Computed values

Compound	Symmetry	Case	Functional	Lowest optical phonon at the zone centre (negative if imaginary) [cm⁻¹]	Mean electronic relative permittivity	Long-wavelength refractive index (mean over directions)
AlGaMgSeSTe2	P1	+1.5% (010) biaxial strain, out-of-plane dimension fixed	DFT-PBEsol	63.49	6.981	2.642